We ran TASK on P-on-In defect near the interface of Al2O3 on an In-terminated InP(001) substrate (IF 1, upper cation-terminated (001) InP face against Al2O3, depth 0.4 Å in InP, NN: 3 O, 2 P) (remark: one site in one model; a charge may be bound only by the small cell; the same calculation in HSE06 missed its lab check) and found that its Et − Ev (0/-2), InP is 1.42 eV. When an O atom (bonded to 3 In and 1 Zn; 3.43 Å from the defect) at an O vacancy holding one H (charge +1; as H on metal; the missing O was bonded to 1 In and 2 Ga; nearest metals Ga at 1.7 Å, Ga at 2.2 Å, In at 2.3 Å, In at 3.0 Å and Zn at 3.4 Å) in amorphous In-Ga-Zn-O (In:Ga:Zn = 2:1:1) is calculated with HSE06 on r²SCAN geometries (remark: such values missed their lab check; a learned potential made the glass), the nuclear quadrupole coupling constant C_Q of ¹⁷O is 2.22 MHz. We ran HSE06 on r²SCAN geometries on Si3N4 (trisilicon tetranitride) (space group P31c) (α-Si3N4-type, (11-20)[0001] shear, other stresses relaxed) (remark: the same calculation in r2SCAN missed its lab check; the indices depend on the axes' setting, which may be turned 180° about c from the usual one) and found that its τ_ideal (est. at r2SCAN γ_peak) is 32.1 GPa. We ran DD-PBE0 on HSE06 geometries on a Si–Si defect pair (Si_Al–Si_Al) in theta-aluminium oxide (space group C2/m) (charge -1, spin 1/2, on the Al site with 4 O at a mean 1.77 Å and the Al site with 6 O at a mean 1.93 Å, about Cs symmetry, nucleus: Al with 6 O at 1.84 to 1.98 Å, 3.23 Å from the atom with the most spin, mean of 2 alike) (remark: this charge is never the stable one) and found that its ²⁷Al quadrupolar coupling constant is -4.34 MHz and its spin density integrated over the atom's Voronoi cell is 0.011 electrons. We ran r2SCAN on interstitial H in amorphous In-Ga-Zn-O with an In:Ga:Zn atomic ratio of 1:4:1 (N = 174 atoms, sample 7, EF − E_CBM = 0, with respect to ½H2) (remark: a learned potential made the glass; the activation energy is too high, to judge by measurements) and found that its E_form,min + E_mig (long-range), charge +1 is 0.39 eV. When a Sn–vacancy defect pair (Sn_Ge–V_Ge) in diamond-cubic germanium (lowest-energy configuration for each charge state) is calculated with DD-r²SCAN, the relaxation volume for q = -2, EF at the VBM is -14.1 Å3, the relaxation volume in charge state -2 with the Fermi level at the conduction band minimum is -29.6 Å3, the slope of defect formation energy vs. (001) biaxial tensile strain, charge state -2, Fermi level at VBM is 85 meV/%, the strain sensitivity of the defect formation energy under [110] uniaxial tensile stress, signed minimum over orientations (q = -2, Fermi level at VBM) is -33 meV/% and the maximum strain derivative of the defect formation energy over orientations, uniaxial tension along [110], charge state -2, Fermi level at the VBM is 116 meV/%. When a single W adatom on Cu(111) with Cr in a quarter of its top layer is calculated with PBEsol (remark: functionals disagree on its spin; the added element's arrangement is assumed), the distance to the closest Cu atom at the transition state for the easiest surface hop is 2.31 Å, the zTS − z_top(clean) for the lowest-barrier hop is 1.51 Å, the Bader charge in the transition state (TS) of the easiest hop is 0.09 e and the size of the adatom's Hirshfeld spin moment at the activated state of the easiest hop is 1.93 μ_B. When the etch step *ZrF3 + HF(g) → *ZrF3-F + H (on 1 F) (HF splitting its H-F bond; once the site has reacted with 3 HF) on ZrO2(001) (monoclinic, clean surface) (cell area 1.07 nm²) is calculated with r²SCAN+rVV10 (remark: the surface is metastable, as it has a lower form; charges from the smooth valence density), the atoms-in-molecules charge on the reacting oxygen atom in the transition structure is -1.29 e, the atoms-in-molecules charge on the reacting zirconium atom in the transition structure is 2.76 e, the atoms-in-molecules charge on the reacting fluorine atom in the transition structure is -0.80 e and the atoms-in-molecules charge on the reacting hydrogen atom in the transition structure is 0.77 e. We ran rev-vdW-DF2 on atomic C adsorbed on Mo(110) precovered with 10.7 F per nm² (1.12 nm² cell) (remark: the layer has a lower arrangement that the search missed) and found that its net charge of the adsorbed species by Bader analysis is -1.35 e, its Δφ on adsorption is 0.03 eV and its highest harmonic vibrational frequency of the adsorbate is 808 cm^-1. When the breaking of the Si-Ge bond in a cluster model of SiGe, Si(GeH3)(OH)F-GeH3, on reaction with HF2⁻ in the aqueous phase (1 M etchant, 3 more waters treated explicitly, associative channel) is calculated with ωB97M-V/SMD//B3LYP-D4 (remark: this method missed its lab check; the vibrations don't confirm a saddle; ωB97M-V's barriers for Ge and SiGe are far above those from measured etch rates), the Gibbs energy of activation at 25 °C taken as the largest increase from the reactants or any preceding minimum is 35.1 kJ/mol, the log10(k_Eyring/s⁻¹) per bond at 25 °C with 1 mol/L etchant is 6.6 and the base-10 logarithm of the second-order rate constant per bond in L/(mol·s) from the Eyring equation at 25 °C and infinite dilution is 6.6. We ran DD-r²SCAN on a Be–Hf defect pair (Be_Ga–Hf_Ga) in β-gallia (lowest-energy configuration for each charge state) (remark: the supercell may bias an open shell's anisotropy; not checked against measurements) and found that its lowest of the three principal elastic dipole components, charge +1, Fermi level pinned to the VBM (positive = lattice dilation) is 0.8 eV, its P2 (principal elastic dipole components ordered P1 ≤ P2 ≤ P3, positive = expansive), q = +1, EF = E_VBM is 1.3 eV and its largest elastic dipole eigenvalue at charge +1, Fermi energy at the valence-band maximum (positive if the lattice expands) is 5.4 eV. When a Ga atom (bonded to 5 O; to 4 O without the defect; 2.47 Å from the defect) at interstitial H (charge +1; as a hydroxyl; nearest metals Ga at 2.5 Å, Ga at 2.6 Å, In at 2.8 Å, Ga at 2.8 Å and In at 2.9 Å) in amorphous In-Ga mixed oxide with a molar In-to-Ga ratio of 1:5 is calculated with r2SCAN (remark: not checked against measurements; a learned potential made the glass; without the cell's charged background, about 0.2 eV higher per unit of positive charge; with the core hole its sign may differ), the initial-state Ga 1s binding energy relative to the average for gallium in the defect-free film is 0.27 eV and the initial-state Ga 1s core-level binding energy shift relative to the same atom in the defect-free structure is 0.38 eV. When an O atom (bonded to 1 Ga and 2 Zn; 3.95 Å from the defect) at interstitial H (charge +1; as a hydroxyl; nearest metals Zn at 2.2 Å, Ga at 2.5 Å, Zn at 2.5 Å, Zn at 2.9 Å and Ga at 3.0 Å) in amorphous Ga-Zn mixed oxide with a molar Ga-to-Zn ratio of 1:2 is calculated with r2SCAN (remark: not checked against measurements; a learned potential made the glass; without the cell's charged background, about 0.2 eV higher per unit of positive charge; with the core hole its sign may differ), the initial-state O 1s binding energy relative to the average for oxygen in the defect-free film is -0.67 eV and the initial-state O 1s core-level binding energy shift relative to the same atom in the defect-free structure is 0.10 eV. We ran PBEsol on CaO in the rock-salt structure with Ba occupying 2 of the 16 Ca sites in the cell (one special quasirandom structure, stress-free) (remark: not checked against measurements) and found that its energy referenced to 0.875 CaO and 0.125 BaO in the rock-salt structure is 109.7 meV per formula unit. When an added chlorine atom in amorphous Ta75Si25 (in one cell, at the most stable site, with nearby atoms Ta 2.41, Ta 2.42, Ta 2.45, Ta 2.54, Ta 2.57, Si 2.74, Si 2.75 Å away) is calculated with r2SCAN (remark: a most stable site has a host atom moved to another place, and a lower one may have been missed; a learned potential made the glass), the lowest of the three Cl vibrational frequencies with host atoms fixed is 217 cm^-1, the vibrational wavenumber of Cl in the frozen host (intermediate of three modes) is 332 cm^-1 and the ν_max of the three Cl modes (host fixed) is 365 cm^-1. We ran HSE06 on an Au dopant on a Si site (Au_Si) in quartz (silicon dioxide) (space group P3_221) (lowest-energy configuration for each charge state) (remark: the supercell may bias an open shell's anisotropy; depends on the cell's size; not checked against measurements) and found that its dE_f/dε for biaxial strain in the (001) plane, tension positive, q = 0 is -62 meV/%, its strain derivative of the defect formation energy for uniaxial stress along [100] (tensile strain positive), charge state 0, minimum over defect orientations is -62 meV/% and its dE_f/dε for uniaxial stress ∥ [100] (ε > 0 in tension, q = 0, max. over orientations) is 30 meV/%. We ran r2SCAN on a Zn atom (bonded to 5 O; 3.16 Å from the defect) at an O vacancy holding one H (charge -1; as H on metal; the missing O was bonded to 2 In and 1 Ga; nearest metals Ga at 1.6 Å, In at 1.7 Å, In at 2.4 Å, Zn at 3.3 Å and Zn at 3.7 Å) in amorphous In-Ga-Zn-O (In:Ga:Zn = 5:1:6) (remark: not checked against measurements; a learned potential made the glass; it may ionize in a larger cell; metals trap two of the electrons, and in HSE06 such forms are almost never as stable as charge +1; without the cell's charged background, about 0.2 eV higher per unit of positive charge; with the core hole its sign may differ) and found that its initial-state Zn 1s binding energy relative to the average for zinc in the defect-free film is 0.23 eV and its initial-state Zn 1s core-level binding energy shift relative to the same atom in the defect-free structure is 0.07 eV. We ran G0W0@ωB97X-D3(BJ)//ωB97X-D3(BJ) on gaseous HfF2Cl (name: chlorodifluorohafnium) (remark: not checked against measurements) and found that its BE of occupied level 7 (levels counted from the highest, degeneracies grouped) is 16.3 eV, its BE of occupied level 8 (levels counted from the highest, degeneracies grouped) is 24.9 eV, its BE of occupied level 9 (levels counted from the highest, degeneracies grouped) is 35.5 eV and its BE of occupied level 10 (levels counted from the highest, degeneracies grouped) is 36.1 eV. When Al/Ta co-doped tetragonal ZrO2 (P42/nmc) with 6.25% Al and 6.25% Ta on the cation sites (coherent with the (001) plane of the polar phase at +2% biaxial strain, in its own most stable orientation, one SQS supercell (Zr28Al2Ta2O64)) is calculated with r²SCAN+rVV10 (remark: this method missed its lab check; the tetragonal cell is distorted, and is tetragonal only on average), the energy relative to the monoclinic film is 54.7 meV per formula unit. We ran rev-vdW-DF2 on an ordered monolayer of the thiol C7H8S (R-SH → RS* + ½ H2, R = benzyl) on pristine W(110) (packing density 4.04 molecules/nm², 2 per supercell) and found that its avg. no. of bonds to substrate is 5 per molecule and its mean d(C_mol–W_surf) is 2.38 Å. We ran r²SCAN on r²SCAN+rVV10 geometries on a Cl atom (in AlCl2; bonded to Al, and to Zn of the surface) of reacted AlCl3 (split into AlCl2 (on O and Zn) and Cl (on Zn)) on hydroxyl-covered wurtzite-type ZnO(0001) bearing 5.6 bridge-bonded OH groups per square nanometer (adsorbate coverage of 0.92 per nm²) (remark: the slab has an unscreened polarization field; other products may be lower) and found that its Bader effective charge of chlorine in the ground state is -0.76 e, its Bader charge on Cl in the core-hole state, including the charge of the hole is -0.01 e and its gain in QTAIM electron population of the adsorbate due to the core hole (exaggerates the charge transfer) is 0.20. We ran PBEsol on SnS-type Janus monolayer SnSiS2 having Si–S atoms on the top face and Sn–S atoms on the bottom face (structural relaxation initialized in a polar state) (remark: not checked against measurements; another form is lower than the polar one) and found that its in-plane lattice constant along armchair is 4.431 Å, its a_zigzag is 3.611 Å, its thickness between the outermost atomic planes is 2.70 Å, its cation off-centering along the armchair direction is 0.533 Å and its electrostatic potential jump across the slab, top minus bottom vacuum is -1.063 V. We ran LDA on r²SCAN+rVV10 geometries on an unsupported 7-cation-layer slab model of the (0001) surface of α-Al2O3 (corundum, R-3c) (indices on the 4.8×4.8×13.0 Å cell, (2×2) cell, no passivation, 1 substitutional La on Al per 78 Å² supercell, dopants at mid-slab) (remark: not checked against measurements) and found that its solution energy (taking up hexagonal La2O3 and giving off corundum) is 3.938 eV per La and its doping-induced change in vacuum-level offset (absolute value) is 0.61 eV. When an Al–vacancy defect pair (Al_La–V_O) in hexagonal lanthanum(III) oxide (space group P-3m1) (charge -2, spin 1, on the O site with 4 La at a mean 2.39 Å, about C1 symmetry, nucleus: La with 7 O at 2.32 to 2.78 Å, 3.84 Å from the atom with the most spin) is calculated with HSE06 (remark: hardly checked against measurements for such a metal; the ground state is unsure; probably depends on the cell's size; the orbital term is left out, and may be large; the isotropic part lacks core polarization), the isotropic hyperfine constant a_iso of ¹³⁹La is 18.4 MHz and the anisotropic ¹³⁹La hyperfine coupling constant b (A∥ = a + 2b) is -0.31 MHz. We ran G0W0@ωB97X-D3(BJ)//ωB97X-D3(BJ) on gaseous YCl2 (name: yttrium dichloride) (remark: not checked against measurements) and found that its BE of occupied level 7 (levels counted from the highest, degeneracies grouped) is 33.9 eV. When perovskite CaTiO3 with 2 substitutional Er_Ti and 1 V_O in 8 formula units (minimum-energy configuration among those sampled, fully optimized, P1 symmetry, a ≤ b ≤ c in pseudocubic notation) is calculated with PBEsol (remark: the same calculation in PBEsol on the r2SCAN+rVV10 structure missed its lab check), the electronic dielectric constant along a is 5.05, the high-frequency relative permittivity ε∞ in the b direction is 4.97 and the c-axis electronic dielectric constant is 4.77. We ran r²SCAN ΔSCF on HSE06 geometries on a Si atom (bonded to 4 Si at 2.36 to 2.39 Å; 5.6 Å from the defect's centre; 1.8 Å into the Si from the Si/SiO2 interface at the channel's upper face) at interstitial H (charge -1; 1.4 Å into the amorphous SiO2 from the Si/SiO2 interface at the channel's upper face) in a stack of HfO2/SiO2 on Si(001) (remark: atoms' shifts narrowly missed their lab check; one small model of the interface; the frozen core made Si's shifts 12% too large in test molecules) and found that its XPS binding-energy shift of Si 2p from the same atom's defect-free value is -0.28 eV. We ran optB88-vdW//rev-vdW-DF2 on the reaction Ir(C2H4)2(acac)(g) + 13/2 H2(g) → Ir(s) + 2 CO(g) + 7 CH4(g) (acac: acetylacetonate) (remark: this method missed its lab check, putting depositions too far uphill) and found that its ΔE_elec of reaction is -4.98 eV, its ΔG at 200 °C with each gas at 1 bar is -5.87 eV, its ΔG at 300 °C with each gas at 1 bar is -6.19 eV and its ΔG at 400 °C with each gas at 1 bar is -6.48 eV. We ran DD-PBE0 on HSE06 geometries on P on Ge's site next to Sb on Si's site in zinc-blende SiGe (space group F-43m) (an ordered alloy, charge +1, spin 1/2, about C3v symmetry, nucleus: Si with 4 Ge at 2.38 to 2.40 Å, 6.44 Å from the atom with the most spin, mean of 3 alike) and found that its spin density integrated over the atom's Voronoi cell is 0.020 electrons. We ran r²SCAN molecular dynamics on the recoil ejection of SiH3 from the surface of H-passivated Si(110) (one H per top Si) with 3.2 per nm² of supplementary H (SiH3 group with 1 Si–Si back-bond and its Si at 0.91 Å below the outermost atom, launched as a whole along the outward normal, 1.25 nm² surface cell, T = 0 K) (remark: not checked against measurements) and found that its estimated residual outward kinetic energy of SiH3 after escape, for a recoil energy of 4.1 eV is 0.15 eV and its estimated residual outward kinetic energy of SiH3 after escape, for a recoil energy of 4.338 eV is 0.47 eV. We ran r²SCAN with a full core hole on an O atom (neighbours Ga at 1.98 Å (which has 4 O), Ga at 2.08 Å (5 O), In at 2.24 Å (5 O), In at 2.29 Å (5 O); 2.19 Å from the defect) at an O vacancy (charge +2; the missing O was bonded to 2 In and 1 Ga; nearest metals In at 2.3 Å, Ga at 2.3 Å, In at 2.4 Å, Ga at 3.2 Å and In at 3.4 Å) in amorphous In-Ga oxide (In:Ga = 3:1) (1 eV broadening, energy scale calibrated to ZnO's measured peak) (remark: not checked against measurements; a learned potential made the glass; includes a lasting rearrangement of the glass) and found that its O K-edge XAS peak cross-section (1st of 3 peaks) is 1.10 Mb, its O K-edge absorption cross section at the 2nd of 3 peaks is 0.78 Mb and its maximum cross-section of the 3rd of 3 peaks in the O K-edge absorption spectrum is 0.71 Mb. When cleavage of chlorine from surface-bound Al(CH3)Cl, with Al(CH3) and Cl both staying adsorbed, on NiAl(100) terminated by aluminum is calculated with r²SCAN+rVV10//rev-vdW-DF2 (remark: this method puts whole depositions too far uphill), the reaction energy for separately adsorbed reactants and products is -0.61 eV.